Task: estimate the HSE06 ΔSCF on r2SCAN+rVV10 geometries result for a surface In atom (bonded to 4 O; 4.3 Å below the adsorbate-free surface's top heavy atom) beside the adsorbed product of the step O-H* + O-AlMe(OiPr)* → (O)2Al(OiPr)* + CH4 (earlier: AlMe2(OiPr) monomer binds at O-H and loses Me as CH4) on amorphous InGaZnO4 with 6.9 OH per nm² (coverage 0.86 per nm²) (remark: its lab check passed, but had no case like this; one small patch, and a learned potential made the glass; the surface is metastable, as it has a lower form; its calibration, in a metal, may not carry over; the product may have lower forms).
Answer: core-level In 3d5/2 binding energy (from the vacuum level of the adsorbate-free surface, calibrated to one measured line) 448.97 eV

Q: What does HSE06 ΔSCF on r2SCAN+rVV10 geometries give for a surface In atom (bonded to 5 O; 1.5 Å below the adsorbate-free surface's top heavy atom) beside the adsorbed product of the step O-H* + InMe3 → O-InMe2* + CH4 on hydroxylated bixbyite In2O3(111), with 3.4 bridging OH per nm² (coverage 0.56 per nm²) (remark: its lab check passed, but had no case like this; its calibration, in a metal, may not carry over; the product may have lower forms)?
A: The core-level In 3d5/2 binding energy (from the vacuum level of the adsorbate-free surface, calibrated to one measured line) is 448.80 eV.

Q: What does HSE06 ΔSCF on r2SCAN+rVV10 geometries give for a surface In atom (bonded to 3 As, and to Cl of the adsorbate; 0.3 Å below the adsorbate-free surface's top heavy atom) beside the adsorbed product of the step HfCl4 → HfCl3* + Cl* on bare, unpassivated (110) InAs (coverage 0.64 per nm²) (remark: its lab check passed, but had no case like this; its calibration, in a metal, may not carry over; the product may have lower forms)?
A: The core-level In 3d5/2 binding energy (from the vacuum level of the adsorbate-free surface, calibrated to one measured line) is 449.08 eV.

Task: estimate the r2SCAN ΔSCF on r2SCAN+rVV10 geometries result for a surface In atom (bonded to 3 P, and to 2 F of the adsorbate; 2.4 Å below the adsorbate-free surface's top heavy atom) beside reacted ClF3 (split into Cl (on In and P), 2 × F (on In) and F (on P)) on bare, unpassivated (110) InP (coverage 0.68 per nm²) (remark: its lab check passed, but had no case like this; its calibration, in a metal, may not carry over; other products may be lower).
Answer: core-level In 3d5/2 binding energy (from the vacuum level of the adsorbate-free surface, calibrated to one measured line) 449.42 eV

Task: estimate the HSE06 ΔSCF on r2SCAN+rVV10 geometries result for an In atom (bonded to 3 C, and to N of the surface) of intact adsorbed InMe3 on β-Si3N4(10-10) surface with 4.5 NH2 and 4.5 NH groups per nm² (coverage 0.76 per nm²) (remark: its lab check passed, but had no case like this; its calibration, in a metal, may not carry over).
Answer: core-level In 3d5/2 binding energy (from the vacuum level of the adsorbate-free surface, calibrated to one measured line) 448.00 eV

Q: What does PBEsol ΔSCF on r2SCAN+rVV10 geometries give for an In atom (in C2H6In; bonded to 2 C, and to 3 W of the surface) of the adsorbed product of the step InMe3 → InMe2* + Me* on W(110), with half a layer of O in threefold hollows (2×1) (coverage 0.88 per nm²) (remark: its lab check passed, but had no case like this; its calibration, in a metal, may not carry over; the product may have lower forms)?
A: The core-level In 3d5/2 binding energy (from the Fermi level, calibrated to one measured line) is 444.02 eV.